{"formula": "rhombohedral CoCrO6Sc2", "sg": "R-3, rhombohedral", "xc": "SevenNet-l3i5 (machine-learned potential)", "remark": "without LO-TO splitting", "highest optical phonon frequency at Γ [1/cm]": 624}
{"formula": "Mg3RuPd2InPb2", "sg": "Amm2", "xc": "DFT-PBEsol", "remark": "without LO-TO splitting", "highest optical phonon frequency at Γ [1/cm]": 235}
{"formula": "cubic Ir7Zn", "sg": "Fm-3m, cubic", "xc": "DFT-PBEsol", "remark": "without LO-TO splitting", "highest optical phonon frequency at Γ [1/cm]": 217}
{"formula": "Hf5ZrSe3", "sg": "R3", "xc": "MACE-MPA-0 (machine-learned potential)", "remark": "without LO-TO splitting", "highest optical phonon frequency at Γ [1/cm]": 186}
{"formula": "orthorhombic Al4NbNi2Ti", "sg": "Pmm2, orthorhombic", "xc": "PET-OMat-S (machine-learned potential)", "remark": "without LO-TO splitting", "highest optical phonon frequency at Γ [1/cm]": 379}
{"formula": "cubic Ni4ReY", "sg": "F-43m, cubic", "xc": "PET-OMat-S (machine-learned potential)", "remark": "without LO-TO splitting", "highest optical phonon frequency at Γ [1/cm]": 336}
{"formula": "tetragonal AgZn5", "sg": "P4/mmm, tetragonal", "xc": "DFT-PBEsol", "remark": "without LO-TO splitting", "highest optical phonon frequency at Γ [1/cm]": 185}
{"formula": "cubic Cl6Cs2KRh", "sg": "Fm-3m, cubic", "xc": "DFT-PBEsol", "remark": "without LO-TO splitting", "highest optical phonon frequency at Γ [1/cm]": 328}